Simulation summary

Formula & Case & Theory & Remark & Proton diffusivity relative to that of the deuteron at 100 °C & Proton diffusivity relative to that of the deuteron at 200 °C \\
\hline
hydrogen interstitial (H_i) in amorphous In-Ga oxide with In:Ga = 1:5 & 180-atom sample no. 2 & r2SCAN + transition-state theory & a learned potential made the glass; not checked against measurements & 1.0 & 1.0 \\